Calculated properties

Task: estimate the HSE06 on r²SCAN geometries result for an In atom (bonded to 5 O; 2.62 Å from the defect) at an O vacancy (charge +2; the missing O was bonded to 3 In and 1 Zn; nearest metals In at 2.2 Å, In at 2.3 Å, In at 2.6 Å, Zn at 2.7 Å and Ga at 3.1 Å) in a-InGaZnO4 (cooling rate 3 K/ps) (remark: such values missed their lab check, which had only other elements; a learned potential made the glass).
Answer: ¹¹⁵In C_Q 165 MHz

Task: estimate the HSE06 + Boltzmann transport with a constant mean free path result for Y3NiAl3Ge2 in #189 (at the r2SCAN equilibrium geometry) (remark: not checked against measurements).
Answer: Δρ⊥/ρ0 (orbital, averaged over three axes, Bλ = 100 T·nm) 2.2 %, Δρ⊥/ρ0 (orbital, averaged over three axes, Bλ = 1000 T·nm) 51 %, orbital magnetoresistance with field parallel to current (average of three axes, B times mean free path = 100 T nm) 1.0 % and orbital magnetoresistance with field parallel to current (average of three axes, B times mean free path = 1000 T nm) 15 %

Task: estimate the DFT (PBEsol) result for anatase TiO2 with 2 Al for Ti and 2 Ta for Ti in 8 formula units (lowest arrangement found, stress-free, space group C222, the ideal anatase cell's axes a ≤ b) (remark: the same calculation in PBEsol on the r2SCAN+rVV10 structure missed its lab check).
Answer: a-axis high-frequency permittivity ε∞ 5.46, b-axis optical permittivity 5.46 and clamped-ion dielectric constant in the c direction 5.19

Q: What does r²SCAN+rVV10 give for defective monoclinic HfO2 (P21/c) containing non-charge-compensated O vacancies, 3.12% of O sites (epitaxially matched to polar-phase (001) at 0% in-plane biaxial strain, oriented to minimize its own energy, Hf32O62 cell) (remark: not checked against measurements)?
A: The relative energy (polar Pca2_1 film = 0) is -30.2 meV per formula unit.

Q: What does CCSD(T)//ωB97X-D3(BJ) give for electron-impact cracking of SnCl(OH) gas to SnCl⁺ + OH + 2e⁻ (remark: not checked against measurements)?
A: The thermodynamic threshold (T = 0 K) is 11.20 eV.

Task: estimate the DFT (r2SCAN) result for the C_i–Cl_Cu defect pair in copper in #225 (cell with 108 lattice sites, defect–defect distance 3.93 Å, 1 bridging host atom, C 6-fold coordinated to Cu) (remark: not checked against measurements; may not be converged with the k-mesh).
Answer: binding energy Eb (positive values indicate an attractive interaction) 0.005 eV

Q: What does r²SCAN+rVV10 give for the reaction Si-CH3 + H2 → Si-H + CH4 of one molecule with one Si-CH3 bond in porous organosilicate glass (SiCOH) with a CH3:Si ratio of 2:3 (Si27C18O45H54 model) (scission of one 1.84 Å bond chosen for its low-lying transition state, with 3 O and 1 C around the attacked silicon and 3 H and 1 Si around the leaving carbon, whose other bonds lie 110°, 111° and 111° from it) (remark: the glass is a bond-switching model)?
A: The ZPE(pre-reaction complex) − ZPE(free molecule) − ZPE(empty glass) is 0.02 eV and the zero-point vibrational energy correction to ΔE_rxn (from the separated molecule and glass, by-product taken out to the gas phase) is 0.19 eV.

Task: estimate the PBE0-D3(BJ) result for the gas-phase reaction TeH(CF3) → Te + CHF3 (remark: not checked against measurements; the products need a change of spin).
Answer: one-step enthalpic barrier at 298 K 201.2 kJ mol⁻¹ and single-step entropy of activation, ΔS‡, at 298 K and 1 bar -1 J/(mol K)

Q: What does rev-vdW-DF2 on r²SCAN+rVV10 geometries give for one Ni atom on free-standing graphene with a six-atom hole (one ring) (remark: the same calculation in r2SCAN+rVV10 missed its lab check)?
A: The maximum binding energy over all sites, relative to the free atom (positive = bound) is 6.88 eV and the energy at the global minimum site vs. adatom on the pristine sheet is -5.37 eV.

Task: estimate the ωB97X-D3(BJ) result for gaseous SnCl4(py)⁺ (doublet, in loosely held pieces, cation of: tetrachloro(pyridine)tin) (remark: DFT may falsely share the charge between the ion's pieces).
Answer: Hirshfeld partial charge on tin 0.59 e, minimum Hirshfeld charge on a single Cl atom -0.10 e, most positive Hirshfeld charge on a single Cl atom -0.01 e, Hirshfeld spin population ρ_spin(Sn) 0.01, least positive Hirshfeld spin population of any chlorine atom 0.00 and highest Hirshfeld spin population among the chlorine atoms 0.28

Q: What does scalar-relativistic PBE0 give for an isolated Si⁰–Sc⁰ atom pair (CM-frame energies, classical scattering off the repulsive wall of the lowest electronic state found) (remark: not checked against measurements)?
A: The σm at 100 eV is 3.25 Å², the σm at 300 eV is 1.84 Å², the σm at 1000 eV is 0.799 Å² and the σm at 3000 eV is 0.351 Å².

Task: estimate the RPBE//r²SCAN+rVV10 result for the reaction O-H* + TiCl4 → O-TiCl3* + HCl on TiN(111) covered by a complete O layer continuing the N sublattice, with H on one third of the O atoms (surface cell area 0.93 nm²) (remark: not checked against measurements; a structure isn't fully relaxed).
Answer: reaction energy to the adsorbed products, relative to the separated reactants 0.61 eV, ΔE_rxn (separated reactants → separated products) 0.46 eV and energy cost of desorbing the volatile by-product -0.15 eV

Q: What does r²SCAN+rVV10 give for a free-standing (101) film of 8 cation layers cut from polar orthorhombic (Pca21) HfO2 (polar axis c, with 1 × (O replaced by 2 Cl) on each face per 36 Å² cell, faces named by its polarization as cut) (remark: not checked against measurements; the film left that phase as it relaxed, and what it became depends on the search)?
A: The cation layer 1–2 spacing change vs. bulk (layer 1 at the positive polar face) is -16.7 %, the cation layer 2–3 spacing change vs. bulk (layer 1 at the positive polar face) is 14.6 %, the cation layer 3–4 spacing change vs. bulk (layer 1 at the positive polar face) is -13.5 %, the cation layer 4–5 spacing change vs. bulk (layer 1 at the positive polar face) is 13.0 %, the cation layer 5–6 spacing change vs. bulk (layer 1 at the positive polar face) is -13.5 % and the cation layer 6–7 spacing change vs. bulk (layer 1 at the positive polar face) is 14.6 %.

Task: estimate the r²SCAN+rVV10 result for initially bare bixbyite In2O3(111), after replacing 10.1 O per nm² by S (1.78 nm² supercell) (remark: a rebuilt layer, which a real surface needn't reach; from a provisional projection).
Answer: initial mean ICOHP of intact In–O backbonds, surface In later bonded to 1 added S -3.41 eV and mean ICOHP of the intact In–O back bonds after modification, for surface In bonded to 1 added S -3.44 eV

Q: What does DLPNO-CCSD(T)/CBS//B3LYP-D4 plus ωB97M-V/SMD solvation give for the aqueous reaction between HF and Si(OH)3-CH2SiH3 (a cluster analogue of SiC or SiCO) that breaks the Si–C linkage (3 additional explicit water molecules, 1 M etchant, dissociative pathway) (remark: this method missed its lab check; in ωB97M-V/SMD it lies below a neighboring minimum, so is no barrier from that side)?
A: The Gibbs free energy of TS2 (Si–C bond cleavage with H transfer) relative to the separated reactants at 25 °C is 166.6 kJ mol⁻¹.

Q: What does hybrid DFT (HSE06) give for interstitial H in amorphous In-Ga oxide (In:Ga = 3:1) (mean over 8 sites with 2 In + 1 Ga around the hydroxyl's O) (remark: a learned potential made the glass; not checked against measurements)?
A: The lowest single-hop barrier for proton transfer to another O, charge +1 is 0.50 eV.

Task: estimate the RPBE//r²SCAN+rVV10 result for the reaction SiH2Cl2(g) → SiH2Cl* + Cl* (dissociative adsorption; the two halves go to facing atoms of two dimer rows) at whichever two nearby dimer atoms give the lowest path (bare Si and bare Si) on biaxially strained (+3.0%) clean Si(001)-(2×1) (2.51 nm² supercell) (remark: not checked against measurements; a bare dimer is flat rather than buckled in some state; on this stretched face a flat dimer may be lower).
Answer: overall reaction energy, from the separated reactants to the product -1.38 eV and reaction energy ΔE, separated reactants → product, at the most favorable site found -1.59 eV

Task: estimate the CCSD(T)//ωB97X-D3(BJ) result for dissociative electron capture by TeO2(OH)2 in the gas phase giving TeO2(OH) + OH⁻ (remark: not checked against measurements).
Answer: thermodynamic threshold (T = 0 K) 1.23 eV

Q: What does harmonic transition-state theory on RPBE//rev-vdW-DF2 give for the reaction Ti(N(CH3)2)3(Cp)* → Ti(cyclo[CCHCHCHCH])(N(CH3)2)3* + H* on Si-terminated TiSi(210) (axes b < c < a) (remark: the barrier may be too low, as DFT didn't follow the whole path)?
A: The log10(k_rev/s⁻¹) at 300 °C, per site at unit coverages is 2.1 and the reactive sticking coefficient at 300 °C (log10) is -21.7.

Q: What does transition-state theory on r²SCAN+rVV10 (no better than guessing on published processes) give for the initial uptake of (cyclopentadienyl)trimethoxohafnium after the inhibitor bis(dimethylamino)dimethylsilane (100 Pa; a full layer wherever it stays) on clean Cu(111) vs. amorphous HfO2 with 6.7 OH/nm² (precursor pressure at the surface 10 Pa) (remark: this method missed its lab check on sticking probabilities; first steps on ideal surfaces, not a film's selectivity; one patch of a glass that a learned potential made; the limits are for a further step that takes 1 s or no time; this approach missed its lab check on selectivity; uptake on HfO2 is rough)?
A: The lower bound on the base-10 logarithm of the uptake rate on Cu(111) relative to HfO2 at 150 °C is 9.4, the lower bound on the base-10 logarithm of the uptake rate on Cu(111) relative to HfO2 at 250 °C is 6.0, the lower bound on the base-10 logarithm of the uptake rate on Cu(111) relative to HfO2 at 350 °C is 4.6, the maximum log10 ratio of uptake rates, Cu(111) over HfO2, at 150 °C (upper bound) is 11.0, the maximum log10 ratio of uptake rates, Cu(111) over HfO2, at 250 °C (upper bound) is 9.8 and the maximum log10 ratio of uptake rates, Cu(111) over HfO2, at 350 °C (upper bound) is 8.8.

Q: What does HSE06 (partly with r²SCAN force constants) + T-matrix and Boltzmann transport give for a vacancy on the O sublattice of β-gallia (fourfold O site, charge +2, no free-carrier scattering, 1e20 defects/cm³, axes b < c < a) (remark: the same calculation in r2SCAN missed its lab check on dopants that give free carriers; the defect's scattering is probably a little low; a lower structure may have been missed; this charge state may not be the stable one)?
A: The lattice thermal conductivity κ_lat in the [100] direction at 300 K is 10.4 W/mK, the κph (∥ b, T = 300 K) is 16.1 W/mK and the phonon thermal conductivity normal to the (001) plane at 300 K is 14.1 W/mK.

Task: estimate the ωB97M-V//ωB97X-D3(BJ) result for the gas-phase dissociation CH2=CHCN⁺ → C2H3 + CN⁺ (parent molecule: acrylonitrile) (remark: not checked against measurements).
Answer: energy of dissociation at 0 K 9.14 eV

Q: What does hybrid DFT (HSE06) give for a Ge atom occupying a Si lattice site adjacent to a C atom occupying a Si lattice site (GeSi–CSi) in quartz (silicon dioxide) in #154 (charge -1, spin 1/2, about C1 symmetry, nucleus: O with 1 C at 1.32 Å and 1 Ge at 2.00 Å, 2.0 Å from the atom with the most spin) (remark: this charge is never the stable one)?
A: The p-projected spin magnetization within the atom's PAW sphere is 0.154 electrons.

Task: estimate the harmonic transition-state theory on RPBE//rev-vdW-DF2 result for the transfer of one hydrogen atom from adsorbed CH2OH to the Mo/N-terminated β-Mo2N(001) surface to leave adsorbed HCHO (remark: the program warned about an electronic state).
Answer: decadic logarithm of the forward rate coefficient in s⁻¹ at 200 °C 7.0, decadic logarithm of the forward rate coefficient in s⁻¹ at 300 °C 8.0 and decadic logarithm of the forward rate coefficient in s⁻¹ at 400 °C 8.7

Task: estimate the r²SCAN-D4//PBE0-D3(BJ) result for the gas-phase reaction SiH2I2 + NH3 → SiHI2(NH2) + H2.
Answer: ΔH(298 K) of reaction -54.4 kJ mol⁻¹

Q: What does HSE06 on r²SCAN geometries give for an In atom (bonded to 4 O; to 6 O without the defect; 2.73 Å from the defect) at interstitial H (charge +1; as a hydroxyl; nearest metals In at 2.6 Å, In at 2.6 Å, In at 2.7 Å, In at 2.8 Å and In at 2.8 Å) in amorphous indium zinc oxide with an atomic In:Zn ratio of 1:1 (remark: such values missed their lab check, which had only other elements; a learned potential made the glass; includes a lasting rearrangement of the glass)?
A: The ¹¹⁵In C_Q is 194 MHz.

Task: estimate the optB88-vdW//rev-vdW-DF2 result for the CHC(O)O* fragmentation step giving CO2* + CH* on an Ru(10-11) slab (remark: not checked against measurements).
Answer: reaction energy relative to isolated adsorbed species, without coadsorbate interactions -0.84 eV

Task: estimate the DD-PBE0 on HSE06 geometries result for an O interstitial (O(i)) in alpha-aluminium oxide in #167 (charge +1, spin 1/2, about C1 symmetry, nucleus: O with 4 Al at 1.85 to 2.06 Å, 2.2 Å from the atom with the most spin).
Answer: isotropic ¹⁷O HFCC -30.8 MHz, uniaxial hyperfine constant b of the oxygen-17 nucleus (A∥ = a + 2b) -22.4 MHz, ¹⁷O quadrupolar coupling constant CQ 1.47 MHz and Voronoi atomic spin population ρ 0.125 electrons

Task: estimate the r²SCAN+rVV10 result for polar orthorhombic (Pca21) Hf0.5Zr0.5O2 with Al on 6.25% of the cation sites and compensating vacancies on 1.56% of the O sites ((111) film at -2% biaxial strain, one quasi-random Hf15Zr15Al2O63 cell) (remark: the polar phase is strongly distorted).
Answer: density (ρ) 8.034 g/cm^3 and effective polar phonon frequency ω_eff 252 cm-1

Q: What does HSE06 on r²SCAN+rVV10 geometries give for a 4-layer stack of BN in Ab Bc Ab Bc stacking (sites lettered from the bottom, anions in capitals, in an applied vertical field D/ε0, positive upward, atoms held fixed) (remark: not checked against measurements)?
A: The out-of-plane electronic polarizability per unit area divided by ε_0 (slope of potential step vs. field) is 8.06 Å.

Q: What does scalar-relativistic MP2 give for an isolated pair of neutral Ti and Mn atoms (lowest electronic state found, head-on collision, by centre-of-mass energy) (remark: not checked against measurements)?
A: The minimum approach distance at an energy of 100 eV is 0.870 Å, the minimum approach distance at an energy of 300 eV is 0.687 Å, the minimum approach distance at an energy of 1000 eV is 0.504 Å and the minimum approach distance at an energy of 3000 eV is 0.3377 Å.

Q: What does r²SCAN+rVV10 give for an unsupported ultrathin film of rutile-phase TiO2 (P42/mnm) consisting of 7 cation planes parallel to (101) (zero adsorbate coverage) (remark: not checked against measurements; the k-mesh can miss a band edge)?
A: The ionisation energy (mean of both faces) is 6.92 eV, the EA (average of both surfaces) is 4.60 eV and the calculated Eg (counting any surface states) is 2.3 eV.